| compound | symmetry | case | theory | remark | result |
|---|---|---|---|---|---|
| tetragonal ReWCaKO8 | I-4, #82 | temperature: 300 | Boltzmann equation in the hybrid HSE06 | - | orientation-averaged phonon thermal conductivity at 300 K calculated with the HSE06 hybrid functional 0.67 W/m·K; mode-averaged relative phonon linewidth ⟨Γ/ω⟩ (HSE06 + BTE, 300 K) 7.82 %; relative coherence contribution to the lattice thermal conductivity at 300 K (BTE, HSE06) 62.20 % |
| CaDy16HfSe8S19 | Cm | gap: G0W0, wavelength: 589, thickness: 500 | r2SCAN with independent particles and G0W0's gap, where absorption reaches 1 per μm | by direct transitions alone, 0.93 eV above the indirect gap | threshold energy hν for an absorption coefficient of 1 per micron 2.52 eV |
| monoclinic TaHo3O7 | P2_1/c, #14 | temperature: 300 | Boltzmann equation in PET-OMat, on a structure that the potential relaxed and DFT didn't | - | mean lattice thermal conductivity κL at 300 K (BTE, machine learning potential) 1.90 W/m·K; phonon thermal conductivity in the direction of highest conductivity at 300 K from Boltzmann transport calculations with an ML potential 2.58 W/m·K; lattice thermal conductivity along the least conductive direction at 300 K (BTE, machine-learned potential) 1.41 W/m·K; highest-to-lowest directional ratio of lattice thermal conductivity κl at 300 K obtained by solving the BTE with a machine learning potential (MLP) 1.83; average isotopically pure lattice thermal conductivity at 300 K (BTE, machine-learning potential) 1.90 W/m·K; mean ratio of phonon linewidth to phonon frequency at 300 K from the Boltzmann equation with MLIP force constants 2.87 % |
| WFe2B2 | P42/mnm | - | r2SCAN | the magnetic order is undecided | magnetic moment 0.48 μ_B/atom |